DFT results

transition-state theory on HSE06-D3(BJ)//r2SCAN+rVV10 predicts that the reaction [C2F3O2]* + HfCl4 → Cl* + [C2F3O2]HfCl3 at a full inhibitor layer of CF3COOH (bound by CF3COOH + NH2* → C2O2F3* + NH3; 3.4 per nm²), less one molecule per cell, on amorphous Si₃N₄ with 4.3×10¹⁴ cm⁻² NH₂ and 4.3×10¹⁴ cm⁻² NH (supercell area 1.16 nm², p_gas = 10 Pa) (remark: not checked against measurements; its edge-sharing tetrahedra may be unusually reactive; one patch of a glass that a learned potential made; the slab has a lower form; with estimated vibrations) has a log10(k/s⁻¹) from the adsorbed state at 250 °C of -6.4.
transition-state theory on HSE06-D3(BJ)//r2SCAN+rVV10 predicts that the reaction MoOCl4 → MoOCl3* + Cl* (opening one of the surface's Si-O bonds) on amorphous SiO₂ surface with a Si-CH₃ density of 4.1 nm⁻² (supercell area 1.45 nm², p_gas = 10 Pa) (remark: r2SCAN+rVV10 missed its lab check on sticking probabilities; a higher saddle may lie on the way; may include the release of crowding strain; one patch of a glass that a learned potential made; the slab may have a lower form; with estimated vibrations) has a log10(k/s⁻¹) from the adsorbed state at 250 °C of -1.9.
transition-state theory on optB88-vdW//r2SCAN+rVV10 gives the reaction AlMe2(OiPr) → AlMe(OiPr)* + Me* (AlMe2(OiPr) = isopropoxodimethylaluminium) on model native oxide of Cu: Cu₂O(100), bridging OH coverage 5.6 per nm² (supercell area 1.43 nm², p_gas = 10 Pa) (remark: r2SCAN+rVV10 missed its lab check on sticking probabilities; includes a rearrangement of the surface; with estimated vibrations) a log10(k/s⁻¹) from the adsorbed state at 250 °C of 2.8.
transition-state theory on ωB97M-V//r2SCAN+rVV10 gives the reaction O-H* + Hf(MeCp)2Me(OMe) → O-Hf(MeCp)2(OMe)* + CH4 (Hf(MeCp)2Me(OMe) = methoxo(methyl)bis(methylcyclopentadienyl)hafnium) at a full inhibitor layer of aniline (bound by aniline + OH* → C6H6N* + H2O; 4.2 per nm²) on amorphous HfO2 with 6.7 OH per nm² (1.19 nm² cell, gas at 10 Pa) (remark: not checked against measurements; a surface atom is drawn up, over an unknown barrier; from a constrained structure, not a true saddle; one patch of a glass that a learned potential made; with estimated vibrations) a log10(k/s⁻¹) from the adsorbed state at 250 °C of -27.5.